Simulation summary

## GaN, F in an interstitial position next to Ca at the Ga position (F(i)–Ca(Ga)), charge -1, spin 1/2, about C1 symmetry, nucleus: Ga with 4 N at 1.93 to 1.95 Å, 4.5 Å from the atom with the most spin
HSE06 results
CQ(⁶⁹Ga): -5.59 MHz
EFG asymmetry parameter η: 0.54
local spin population from Voronoi analysis: 0.008 electrons
s-projected spin magnetization within the atom's PAW sphere: 0.001 electrons
p contribution to the site's PAW-sphere spin magnetisation: 0.007 electrons
integrated d spin density inside the atomic PAW sphere: 0.002 electrons

## beta-Ga2O3 (C2/m), Hf on Ga's site next to a vacancy of Ga, charge 0, spin 1, on the Ga site with 4 O at a mean 1.84 Å and the Ga site with 4 O at a mean 1.84 Å, about C2h symmetry, nucleus: Ga with 4 O at 1.83 to 1.88 Å, 3.28 Å from the atom with the most spin, mean of 4 alike
DD-PBE0 on HSE06 geometries results
CQ(⁶⁹Ga): 15.3 MHz
local spin population from Voronoi analysis: -0.001 electrons